First-principles data

Sr3Ce2UN6 (space group C2/m) was studied in r²SCAN, where its shortest U–N bond length equals 2.31 angstrom, its shortest Ce–N bond length equals 2.49 angstrom and its shortest Sr–N bond length equals 2.68 angstrom.

GeRh$_2$Y$_5$ (space group I4/mcm, no. 140) was studied in r²SCAN, where its shortest Y–Rh bond length equals 2.87 angstrom and its shortest Y–Ge bond length equals 3.21 angstrom.

C$_{26}$H$_{14}$Cl$_2$N$_2$O$_4$ (space group P-1, no. 2) was studied in r2SCAN+rVV10, where its shortest H–N bond length equals 1.06 angstrom, its shortest C–H bond length equals 1.08 angstrom, its distance between nearest carbon atoms equals 1.21 angstrom, its shortest C–O bond length equals 1.24 angstrom and its shortest C–Cl bond length equals 1.73 angstrom.

Ca$_2$In$_5$Pd$_3$ (space group Cmc2$_1$, no. 36) was studied in r²SCAN, where its shortest Pd–In bond length equals 2.72 angstrom and its shortest Ca–Pd bond length equals 2.89 angstrom.

CuGe$_2$Y$_2$ (space group C2/m, no. 12) was studied in r²SCAN, where its shortest Cu–Ge bond length equals 2.45 angstrom and its shortest Y–Ge bond length equals 2.94 angstrom.

Within r²SCAN, Se$_4$VZr$_2$ (space group C2/m, no. 12) is found to have a shortest V–Se bond length of 2.59 angstrom and a shortest Zr–Se bond length of 2.68 angstrom.

Within r²SCAN, Sr3Si5 (space group Fdd2) is found to have a distance between nearest silicon atoms of 2.36 angstrom and a shortest Sr–Si bond length of 3.19 angstrom.

Al$_2$Fe$_9$La (space group P4/mbm, no. 127) was studied in r²SCAN, where its distance between nearest iron atoms equals 2.43 angstrom, its shortest Fe–Al bond length equals 2.73 angstrom and its shortest La–Fe bond length equals 3.10 angstrom.

Ac$_2$H$_5$ (space group I4$_1$/amd, no. 141) was studied in r²SCAN, where its shortest Ac–H bond length equals 2.51 angstrom and its distance between nearest hydrogen atoms equals 2.59 angstrom.

Within r²SCAN, ZrNi4Ru (space group F-43m) is found to have a distance between nearest nickel atoms of 2.35 angstrom, a shortest Ni–Ru bond length of 2.78 angstrom and a shortest Zr–Ni bond length of 2.79 angstrom.

Cs2HfCl6 (space group Fm-3m) was studied in r2SCAN+rVV10, where its shortest Hf–Cl bond length equals 2.45 angstrom and its shortest Cs–Cl bond length equals 3.64 angstrom.

Mg2NbVO6 (space group R3) was studied in r2SCAN+U, where its shortest Nb–O bond length equals 1.93 angstrom, its shortest V–O bond length equals 1.97 angstrom and its shortest Mg–O bond length equals 2.01 angstrom.

Within r²SCAN, Zn2InGaO5 (space group Cm) is found to have a shortest Ga–O bond length of 1.79 angstrom, a shortest Zn–O bond length of 1.90 angstrom and a shortest In–O bond length of 2.13 angstrom.

Pd$_2$Te$_3$V (space group P2$_1$/m, no. 11) was studied in r2SCAN+rVV10, where its shortest Pd–Te bond length equals 2.61 angstrom and its shortest V–Te bond length equals 2.66 angstrom.

Within r²SCAN, CsF$_6$Re (space group R-3, no. 148) is found to have a shortest Re–F bond length of 1.89 angstrom and a shortest Cs–F bond length of 3.12 angstrom.

Within r²SCAN, Ge$_2$Pt$_2$U (space group P4/nmm, no. 129) is found to have a shortest Pt–Ge bond length of 2.43 angstrom and a shortest U–Ge bond length of 3.28 angstrom.

Within r²SCAN, Ga$_3$Ge (space group Fm-3m, no. 225) is found to have a distance between nearest gallium atoms of 2.88 angstrom and a shortest Ga–Ge bond length of 2.88 angstrom.

C$_{15}$H$_{18}$N$_2$O$_3$ (space group P2$_1$, no. 4) was studied in r2SCAN+rVV10, where its shortest H–N bond length equals 1.01 angstrom, its shortest H–O bond length equals 1.02 angstrom, its shortest C–H bond length equals 1.08 angstrom, its shortest C–O bond length equals 1.23 angstrom, its shortest C–N bond length equals 1.33 angstrom and its distance between nearest carbon atoms equals 1.38 angstrom.

AsMgMn (space group P4/nmm, no. 129) was studied in r²SCAN, where its shortest Mn–As bond length equals 2.61 angstrom and its shortest Mg–As bond length equals 2.68 angstrom.

C$_2$InNb$_4$Sn (space group P-6m2, no. 187) was studied in r²SCAN, where its shortest Nb–C bond length equals 2.19 angstrom, its shortest Nb–Sn bond length equals 2.98 angstrom and its shortest Nb–In bond length equals 3.04 angstrom.

Within r²SCAN, NbRu$_3$Ti$_2$ (space group P4/mmm, no. 123) is found to have a shortest Ti–Ru bond length of 2.65 angstrom and a shortest Nb–Ru bond length of 2.74 angstrom.

Within r2SCAN+U, Br$_4$Cl$_2$K$_2$U (space group C2/m, no. 12) is found to have a shortest U–Cl bond length of 2.61 angstrom, a shortest U–Br bond length of 2.80 angstrom and a shortest K–Cl bond length of 3.16 angstrom.

Within r2SCAN+rVV10, SSe$_2$Y$_2$ (space group Immm, no. 71) is found to have a shortest Y–S bond length of 2.76 angstrom and a shortest Y–Se bond length of 2.84 angstrom.

Within r2SCAN+rVV10, As$_4$K$_6$Ta (space group P6$_3$mc, no. 186) is found to have a shortest Ta–As bond length of 2.46 angstrom and a shortest K–As bond length of 3.32 angstrom.

Tl₃CeMn₂Se₆ (space group C2/m, No. 12) was studied in r2SCAN+rVV10, where its shortest Mn–Se bond length equals 2.65 angstrom, its shortest Ce–Se bond length equals 2.86 angstrom and its shortest Tl–Se bond length equals 3.17 angstrom.

Within r2SCAN+U+rVV10, Br$_6$MnRa$_2$ (space group P2$_1$/c, no. 14) is found to have a shortest Mn–Br bond length of 2.66 angstrom and a shortest Ra–Br bond length of 3.33 angstrom.

Within r2SCAN+rVV10, C$_{17}$H$_{19}$NO$_3$ (space group P2$_1$, no. 4) is found to have a shortest H–O bond length of 0.99 angstrom, a shortest H–N bond length of 1.03 angstrom, a shortest C–H bond length of 1.08 angstrom, a shortest C–O bond length of 1.28 angstrom and a distance between nearest carbon atoms of 1.37 angstrom.

Within r2SCAN+rVV10, CaYAgTe3 (space group Pnma) is found to have a shortest Ag–Te bond length of 2.81 angstrom, a shortest Y–Te bond length of 3.06 angstrom and a shortest Ca–Te bond length of 3.21 angstrom.

Within r²SCAN, Hf$_5$Mn$_4$Rh (space group P4/mmm, no. 123) is found to have a shortest Hf–Mn bond length of 2.72 angstrom and a shortest Hf–Rh bond length of 2.81 angstrom.

Co$_2$Mg$_3$Ti (space group Fd-3m, no. 227) was studied in r²SCAN, where its shortest Ti–Co bond length equals 2.49 angstrom and its shortest Mg–Co bond length equals 2.78 angstrom.

Within r²SCAN, BeF$_6$InK (space group P2$_1$/m, no. 11) is found to have a shortest Be–F bond length of 1.53 angstrom, a shortest In–F bond length of 2.13 angstrom and a shortest K–F bond length of 2.72 angstrom.

Within r2SCAN+rVV10, Rb2VS3 (space group C2/m) is found to have a shortest V–S bond length of 2.15 angstrom and a shortest Rb–S bond length of 3.27 angstrom.